DFT results

[HSE06 ΔSCF on r2SCAN+rVV10 geometries] CH3-terminated amorphous SiO2 (4.1 Si-CH3 nm⁻²), C atom (in a molecule with no bond to the surface; bonded to 2 C and 2 Co) of intact adsorbed dicobalt hexacarbonyl tert-butylacetylene, areal coverage of 0.69 per square nanometer (remark: not checked against measurements; one small patch, and a learned potential made the glass): core-level C 1s binding-energy shift (relative to C bonded to 2 C and 2 Co in gaseous CCTBA) = -0.93 eV
[RPBE ΔSCF on r2SCAN+rVV10 geometries] adsorbate-free Ru (0001) facet, C atom (in C9H10O3Ru; bonded to O and Ru, and to 3 Ru of the surface) of reacted tricarbonyl(2,3-dimethylbutadiene)ruthenium (split into C8H10O2Ru (on Ru) and CO (on Ru)), areal coverage of 0.99 per square nanometer (remark: not checked against measurements; other products may be lower): core-level C 1s binding-energy shift (relative to C bonded to O and Ru in gaseous Ru(dmbd)(CO)3, after adding the adsorbate-free surface's work function) = -2.70 eV